DFT results

Formula & Symmetry & Case & Theory & Result \\
\hline
tetragonal Ba2ZrTiO6 & #123 & -1% biaxial strain in the (100) plane & rigid-ion Morse (force field) & elastic strain energy 3.069 meV atom⁻¹; half-trace of the in-plane stress tensor (compression negative) -3.626 GPa \\
monoclinic Ga3AlN4 & #6 & -3% biaxial strain in the (001) plane & GFN1-xTB (tight binding) & elastic strain energy 14.90 meV atom⁻¹; half-trace of the in-plane stress tensor (compression negative) -6.415 GPa \\
monoclinic Hf2S3O & #4 & -0.8% biaxial strain in the (100) plane & DFT (PBE) & elastic strain energy 1.049 meV atom⁻¹; half-trace of the in-plane stress tensor (compression negative) -1.057 GPa \\
monoclinic Na5InGe2 & #11 & +1.6% uniaxial strain along [100], other dimensions held & DFT (PBEsol) & elastic strain energy 0.504 meV atom⁻¹; uniaxial normal stress (compression negative) 0.442 GPa \\
GaAlN2 & R-3m & +1% biaxial strain in the (0001) plane & PET-MAD-S 1.6 (machine-learned potential) & elastic strain energy 3.623 meV atom⁻¹; half-trace of the in-plane stress tensor (compression negative) 6.515 GPa \\
rhombohedral Hf4WC5 & #166 & +2.4% uniaxial strain along [0001], other dimensions held & PET-MAD-S 1.6 (machine-learned potential) & elastic strain energy 8.849 meV atom⁻¹; uniaxial normal stress (compression negative) 9.819 GPa \\
monoclinic Ti3PtSi4 & #6 & +1.5% uniaxial strain along [010], other dimensions held & PET-OMat-S (machine-learned potential) & elastic strain energy 2.414 meV atom⁻¹; uniaxial normal stress (compression negative) 3.280 GPa \\
Ba3In2O6 & I4/mmm & +2.4% uniaxial strain along [001] & DFT (PBE) & elastic strain energy 3.630 meV atom⁻¹; uniaxial normal stress (compression negative) 2.655 GPa \\